At the r²SCAN+rVV10 level, ordered Sn0.25Ge0.375Si0.375 (space group Pm) (remark: doubtful: it includes the strain energy of another functional's geometry) shows an enthalpy of formation of 0.12 eV/atom.
At the GGA-PBEsol level, ordered Hf1.5Ti0.5N (space group Amm2) shows a mass per unit volume of 11.85 g/cm3, a mean NN distance of 2.149 Å, an a-axis lattice constant of 3.172 Å, a cell parameter along the b axis of 7.485 Å, a c lattice constant of 7.219 Å and a mean distance between the titanium site and the 3 closest atoms of 2.096 Å.
According to GFN1-xTB (tight binding), ordered InP0.5As0.5 (space group P3m1) has a volume of 27.2 A^3/atom.
According to LDA, Ag3Sb (space group Pmmn) (+1% biaxial strain in the (010) plane) has an electronic density of states near the Fermi level (within about 0.2 eV) of 0.232 states/eV per atom.
At the GGA-PBEsol level, Ba4PtO6 (space group R-3c) shows a theoretical smallest valence-to-conduction band gap at the same k-point of 1.844 eV.
According to GGA-PBEsol, Cd3STe2 (space group P-3m1) has a volume of 24.5 A^3/atom.
According to PET-OMAD-S (machine-learned potential), Li2ClF (space group P4/mmm) (+3% uniaxial strain along [100], other dimensions held) has an E(ε) − E(0) of 3.008 meV/atom and a tension-positive uniaxial stress of 2.449 GPa.
At the GGA-PBEsol level, rhombohedral Ba2BiTaO6 shows a mass per unit volume of 8.082 g/cm3, a mean NN distance of 2.171 Å, an a-axis lattice constant of 6.084 Å, a c lattice constant of 14.62 Å and a mean distance between the bismuth site and the 6 closest atoms of 2.336 Å.
At the r²SCAN level, PdNi6AgIn4 (space group Pmm2) shows an enthalpy of formation of -0.02 eV/atom.
At the rSCAN level, Al3P2As (space group P3m1) (on the lattice of Ga3P2As) shows a conduction-band effective mass of 0.33 m0.
At the GGA-PBEsol level, TiCrC2 (space group R-3m) (-3.6% uniaxial strain along [0001]) shows a lowest zone-centre optic mode frequency (negative when imaginary) of 198.2 cm-1.
At the GGA-PBE level, YScTa2O8 (space group C2) (+2.25% shear strain between [100] and [010]) (remark: doubtful) shows a hole effective mass (harmonic mean over directions) of 2.132 m0.
At the GGA-PBEsol level, TaNbO5 (space group P1) (P1 order with 33% unlike pairs) (remark: doubtful: the cell may not be fully relaxed) shows an enthalpy of formation of -2.82 eV/atom.
At the PET-OMAD-S (machine-learned potential) level, SrAuBi (space group P6_3/mmc) shows an enthalpy of formation of -0.73 eV/atom.
According to PBE+D3(BJ), WReSe4 (space group Cm) has an a-axis lattice constant of 13.01 Å, a cell parameter along the b axis of 3.234 Å, a c lattice constant of 5.686 Å, a mass per unit volume of 9.638 g/cm3, a mean NN distance of 2.514 Å and a cell angle beta (conventional cell) of 98.86 °.
According to PBEsol0, InAl2As3 (space group P3m1) (-3% biaxial strain in the (0001) plane) has a theoretical band-gap energy of 2.04 eV.
According to GGA-PBEsol, wurtzite AlP (space group P63mc) (+3.38% shear strain between [11-20] and [0001]) has a theoretical band-gap energy of 1.77 eV. In experiments on unstrained AlP (zincblende, F-43m), the band gap is 2.45 eV (298 K, indirect).
According to GGA-PBE, Zr2Co2AsSb (space group R3m) has a Hill-averaged shear modulus GH of 78.06 GPa, an isotropic Young's modulus in the Voigt–Reuss–Hill (VRH) scheme of 198.0 GPa, an elastic tensor component C11 of 242.7 GPa, an elastic tensor component C12 of 88.81 GPa and an elastic tensor component C13 of 94.79 GPa.
At the GGA-PBE level, AuNiSb2 (space group P-3m1) shows a volume of 20.9 A^3/atom.
According to GGA-PBEsol, WNbS2Te2 (space group P-6m2) has an electronic density of states near the Fermi level (within about 0.2 eV) of 0.655 states/eV per atom.
At the PET-OMat-S (machine-learned potential) level, Hf4CN2 (space group I-4m2) shows an enthalpy of formation of -1.37 eV/atom.
According to SevenNet-0 (machine-learned potential), ordered Sn0.2Si0.3Ge0.5 (space group Imm2) (+3% uniaxial strain along [010]) has an E(ε) − E(0) of 2.959 meV/atom and a tension-positive uniaxial stress of 1.350 GPa.
According to GGA-PBEsol, GeO2 (germanium oxide) (space group Fm-3m) has a density of states at the Fermi level of 0.031 states/eV per atom and an energy per atom referenced to the P3221 structure of 582.5 meV/atom.
At the GGA-PBE level, Si3N4 (silicon nitride) (space group Fd-3m) (on the lattice of Ge3N4) shows a Poisson's ratio from the Hill-averaged bulk and shear moduli of 0.039, an aggregate compressional wave velocity VP of 9.558 km s⁻¹, a transverse wave speed cT in a polycrystalline solid of 6.619 km s⁻¹ and a θD^el of 986.3 K. As measured, unstrained Si3N4 (phase not stated) has a Poisson's ratio of 0.23 (ceramic, 298 K, hot isostatically pressed), a longitudinal speed of sound of 10800 m/s (ceramic), a transverse speed of sound of 6204 m/s (ceramic) and a Debye temperature of 1248 K.